Task: estimate the r2SCAN+SOC result for Gd2O2S (No. 164) (in the unit cell of Er2O2S).
Answer: net magnetic moment 2.79 μB per atom

Task: estimate the LDA (VWN) result for FePt (No. 129).
Answer: net magnetic moment 1.49 μB per atom
Experiment gives FePt (L1_0, P4/mmm) a saturation moment per atom of 1.7 μB (approximate value, magnetometry).

Q: What does WC give for Cu3Au-type Mn3Ge (uniaxial [001] strain of +2.4%)?
A: The net magnetic moment is 1.76 μB per atom.
In the lab, unstrained Mn3Ge (D0_22, I4/mmm) shows a saturation moment per atom of 0.23 μB (298 K, composition Mn3.4Ge).

Task: estimate the rVV10 result for ordered VS1.5Te0.5 (No. 156).
Answer: net magnetic moment 0.33 μB per atom